Simulation summary

an isolated In⁰–Cs⁰ atom pair (lowest state found, E_int/Vnn, with Vnn the nuclear repulsion energy) was studied in scalar-relativistic r2SCAN (remark: not checked against measurements), where its screening function χ at an internuclear separation of 1.4 Å equals 0.00229, its screening function χ at an internuclear separation of 1.5 Å equals 0.00173, its screening function χ at an internuclear separation of 1.6 Å equals 0.00131, its screening function χ at an internuclear separation of 1.8 Å equals 0.000748, its screening function χ at an internuclear separation of 2 Å equals 0.000420 and its screening function χ at an internuclear separation of 2.2 Å equals 0.000224. An O atom (bonded to 2 Si at 1.64 Å with an angle of 134°; 3.1 Å from the defect's centre; 0.8 Å into the amorphous SiO2 from the Si/SiO2 interface at the channel's upper face) at interstitial H (charge -1; 2.2 Å into the amorphous SiO2 from the Si/SiO2 interface at the channel's upper face) in a stack of HfO2/SiO2 on Si(001) was studied in r2SCAN ΔSCF on HSE06 geometries (remark: atoms' shifts narrowly missed their lab check; one small model of the interface; includes a wider rearrangement of the stack), where its O 1s core-level shift (CLS) referenced to the mean binding energy within the a-SiO2 on the channel's upper side in the absence of the defect equals -0.58 eV.